DFT results

According to r2SCAN, the neutral V(Ru) defect in tetragonal NiRuScSi₂ (I4̄m2) (supercell of 25 atoms) has a near-Fermi-level density of states (DOS, window half-width ≈ 0.4 eV) of 0.443 states/eV per atom.
At the HSE06 level, the neutral V(Zr) defect in monoclinic Hf₂N₄ScZr (P2/m) (supercell of 32 atoms) shows a near-Fermi-level density of states (DOS, window half-width ≈ 0.4 eV) of 0.194 states/eV per atom.
According to HISS, monoclinic BNi₃Zn₂ (C2/m) has a near-Fermi-level density of states (DOS, window half-width ≈ 0.4 eV) of 0.264 states/eV per atom.
According to r2SCAN, the Mn(Fe) defect (site 2 of 5) in orthorhombic B₄CoFe₇ (Amm2) (sublattice concentration 1/21) has a near-Fermi-level density of states (DOS, window half-width ≈ 0.4 eV) of 0.494 states/eV per atom, a near-EF spin polarization of -45.00 %, a net μ_spin per cell of 53.57 μ_B and a highest spin moment of any atom of 2.675 μ_B.